We ran r2SCAN on SrCo2Al9 in I41/amd and found that its interband ε2 (0.5 eV) is 83, its interband ε2 (0.75 eV) is 42, its interband ε2 (1 eV) is 37, its interband ε2 (1.25 eV) is 39, its interband ε2 (1.5 eV) is 34 and its interband ε2 (2 eV) is 29.
When Li5Sn2 in R-3m, no. 166 is calculated with r2SCAN, the interband ε2 (3 eV) is 16 and the interband ε2 (5 eV) is 5.0.
When Ge3MoV12 in Pmmm, no. 47 is calculated with r2SCAN, the interband ε2 (3 eV) is 21 and the interband ε2 (5 eV) is 10.
When NbPd6Sn in P4/mmm, no. 123 is calculated with r2SCAN, the interband ε2 (3 eV) is 18 and the interband ε2 (5 eV) is 6.9.
When PdTaZr2 in P4/mmm, no. 123 is calculated with r2SCAN, the interband ε2 (3 eV) is 11 and the interband ε2 (5 eV) is 9.3.
When Ca4IrPd in C2/c, no. 15 is calculated with r2SCAN, the interband ε2 (0.5 eV) is 54, the interband ε2 (0.75 eV) is 43, the interband ε2 (1 eV) is 31, the interband ε2 (1.25 eV) is 21, the interband ε2 (1.5 eV) is 16 and the interband ε2 (2 eV) is 11.
We ran r2SCAN on B2Hf3Ru5 in P4/mbm, no. 127 and found that its interband ε2 (0.5 eV) is 38, its interband ε2 (0.75 eV) is 40, its interband ε2 (1 eV) is 21, its interband ε2 (1.25 eV) is 17, its interband ε2 (1.5 eV) is 13 and its interband ε2 (2 eV) is 18.
We ran r2SCAN on UNi2P2 in I4/mmm and found that its interband ε2 (0.5 eV) is 65, its interband ε2 (0.75 eV) is 46, its interband ε2 (1 eV) is 42, its interband ε2 (1.25 eV) is 33, its interband ε2 (1.5 eV) is 26 and its interband ε2 (2 eV) is 19.
We ran r2SCAN on Nb3RuTa4 in P4/mmm, no. 123 and found that its interband ε2 (0.5 eV) is 102, its interband ε2 (0.75 eV) is 43, its interband ε2 (1 eV) is 35, its interband ε2 (1.25 eV) is 34, its interband ε2 (1.5 eV) is 30 and its interband ε2 (2 eV) is 21.
We ran r2SCAN on V3Fe2 in P4/mmm and found that its interband ε2 (3 eV) is 23 and its interband ε2 (5 eV) is 9.1.
When IrPt5Ti2 in Pbam, no. 55 is calculated with r2SCAN, the interband ε2 (0.5 eV) is 34, the interband ε2 (0.75 eV) is 43, the interband ε2 (1 eV) is 42, the interband ε2 (1.25 eV) is 32, the interband ε2 (1.5 eV) is 28 and the interband ε2 (2 eV) is 41.
When MoNi in Cmcm, no. 63 is calculated with r2SCAN, the interband ε2 (0.5 eV) is 75, the interband ε2 (0.75 eV) is 68, the interband ε2 (1 eV) is 47, the interband ε2 (1.25 eV) is 41, the interband ε2 (1.5 eV) is 38 and the interband ε2 (2 eV) is 39.
When Al5Au5La2 in Pmmm, no. 47 is calculated with r2SCAN, the interband ε2 (0.5 eV) is 48, the interband ε2 (0.75 eV) is 25, the interband ε2 (1 eV) is 30, the interband ε2 (1.25 eV) is 28, the interband ε2 (1.5 eV) is 24 and the interband ε2 (2 eV) is 22.
When Mg3InGa12 in P4/mmm is calculated with r2SCAN, the interband ε2 (0.5 eV) is 208, the interband ε2 (0.75 eV) is 157, the interband ε2 (1 eV) is 121, the interband ε2 (1.25 eV) is 66, the interband ε2 (1.5 eV) is 40 and the interband ε2 (2 eV) is 19.
When B2Rh6Sn5 in P-62m, no. 189 is calculated with r2SCAN, the interband ε2 (3 eV) is 15 and the interband ε2 (5 eV) is 11.
We ran r2SCAN on Ba2Rh3Ir2B4 in Fmmm and found that its interband ε2 (3 eV) is 11 and its interband ε2 (5 eV) is 9.1.
We ran r2SCAN on Ba3Pd7Sn2 in R-3m, no. 166 and found that its interband ε2 (3 eV) is 11 and its interband ε2 (5 eV) is 6.4.
We ran r2SCAN on CoFe3 in Cmme, no. 67 and found that its interband ε2 (0.5 eV) is 52, its interband ε2 (0.75 eV) is 29, its interband ε2 (1 eV) is 23, its interband ε2 (1.25 eV) is 20, its interband ε2 (1.5 eV) is 19 and its interband ε2 (2 eV) is 17.
When Au3Ba2Ge4Pd in P-4m2, no. 115 is calculated with r2SCAN, the interband ε2 (3 eV) is 8.8 and the interband ε2 (5 eV) is 7.1.
We ran r2SCAN on CuFePt2 in Pmmm, no. 47 and found that its interband ε2 (3 eV) is 16 and its interband ε2 (5 eV) is 5.9.
We ran r2SCAN on Zr2Mo in Fd-3m and found that its interband ε2 (3 eV) is 19 and its interband ε2 (5 eV) is 9.8.
We ran r2SCAN on MgSr2Zn6 in P-3m1, no. 164 and found that its interband ε2 (0.5 eV) is 120, its interband ε2 (0.75 eV) is 80, its interband ε2 (1 eV) is 48, its interband ε2 (1.25 eV) is 29, its interband ε2 (1.5 eV) is 21 and its interband ε2 (2 eV) is 12.
When B4Ca2Co5 in Fmmm, no. 69 is calculated with r2SCAN, the interband ε2 (0.5 eV) is 31, the interband ε2 (0.75 eV) is 28, the interband ε2 (1 eV) is 26, the interband ε2 (1.25 eV) is 36, the interband ε2 (1.5 eV) is 24 and the interband ε2 (2 eV) is 16.
We ran r2SCAN+rVV10 on Cs4H6Ir in R-3c, no. 167 and found that its interband ε2 (0.5 eV) is 4.4, its interband ε2 (0.75 eV) is 2.6, its interband ε2 (1 eV) is 1.6, its interband ε2 (1.25 eV) is 0.94, its interband ε2 (1.5 eV) is 0.24 and its interband ε2 (2 eV) is 0.30.
We ran r2SCAN on RuSbSc in P-62m, no. 189 and found that its interband ε2 (3 eV) is 17 and its interband ε2 (5 eV) is 8.1.
When AlCa4Ga2 in R-3m, no. 166 is calculated with r2SCAN, the interband ε2 (3 eV) is 6.9 and the interband ε2 (5 eV) is 3.9.
When CuIrTi6 in I4/mmm, no. 139 is calculated with r2SCAN, the interband ε2 (3 eV) is 16 and the interband ε2 (5 eV) is 8.6.
When LaMgPdSn2 in I-4m2 is calculated with r2SCAN, the interband ε2 (0.5 eV) is 9.6, the interband ε2 (0.75 eV) is 27, the interband ε2 (1 eV) is 46, the interband ε2 (1.25 eV) is 22, the interband ε2 (1.5 eV) is 20 and the interband ε2 (2 eV) is 17.
We ran r2SCAN on Mg8PtSi2 in C2/m, no. 12 and found that its interband ε2 (0.5 eV) is 40, its interband ε2 (0.75 eV) is 31, its interband ε2 (1 eV) is 30, its interband ε2 (1.25 eV) is 38, its interband ε2 (1.5 eV) is 34 and its interband ε2 (2 eV) is 31.
When AgAlLaZn in F-43m, no. 216 is calculated with r2SCAN, the interband ε2 (0.5 eV) is 1.8, the interband ε2 (0.75 eV) is 6.2, the interband ε2 (1 eV) is 11, the interband ε2 (1.25 eV) is 34, the interband ε2 (1.5 eV) is 44 and the interband ε2 (2 eV) is 19.
We ran r2SCAN on CsRbAu2Hg2 in P-3m1 and found that its interband ε2 (3 eV) is 7.7 and its interband ε2 (5 eV) is 3.0.
We ran r2SCAN on Au7Ca2In in P-4m2, no. 115 and found that its interband ε2 (0.5 eV) is 125, its interband ε2 (0.75 eV) is 54, its interband ε2 (1 eV) is 30, its interband ε2 (1.25 eV) is 22, its interband ε2 (1.5 eV) is 15 and its interband ε2 (2 eV) is 9.5.